Calculated properties

Compound & Space group & Functional & Result \\
\hline
K3Au12Si4 & R3m & DFT-r2SCAN & heat of formation -0.14 eV atom⁻¹ \\
Sr2CuAuAs2 & Pmma & r2SCAN+rVV10 & volume 23.2 A^3/atom \\
LuPt2B & P6222 & DFT-PBE & magnetic moment per atom 0.00 μB per atom \\
Ra3Fe4O8Cl2 & C2/m & DFT-r2SCAN & volume 18.6 A^3/atom \\